First-principles data

Ga_As defect near the Al2O3/In0.5Ga0.5As(001) interface with cation termination, in In0.5Ga0.5As, 0.7 Å from Al2O3/In0.5Ga0.5As interface 2, lower cation-terminated In0.5Ga0.5As(001) face, site coordinated by 2 Ga and 2 In by HSE06 (remark: one site in one model; one charge is only metastable; its depth differs with its charge; this method missed its lab check) => defect level above the In0.5Ga0.5As VBM for a change of charge from -1 to -2 with atoms frozen in the initial-state geometry 1.06 eV, E_relax after vertical transition (-1 → -2) 0.31 eV, defect level above the In0.5Ga0.5As VBM for a change of charge from -2 to -1 with atoms frozen in the initial-state geometry 0.46 eV, E_relax after vertical transition (-2 → -1) 0.28 eV, mass-weighted structural difference between the equilibrium geometries in charge states -1 and -2 3.9 amu^½ Å